We ran HSE06 ΔSCF on r²SCAN geometries on an O atom (neighbours Ga at 1.82 Å (which has 4 O), Zn at 1.95 Å (4 O), In at 2.09 Å (3 O); 2.6 Å from the defect) at an O vacancy (charge 0; the missing O was bonded to 1 In and 3 Zn; nearest metals In at 1.4 Å, Zn at 1.7 Å, Zn at 2.1 Å, Zn at 2.4 Å and Ga at 3.7 Å) in amorphous InGaZnO4 quenched at 270 K/ps (remark: not checked against measurements; a learned potential made the glass) and found that its core-level O 1s binding-energy shift (relative to its element's mean in the defect-free film) is 0.32 eV.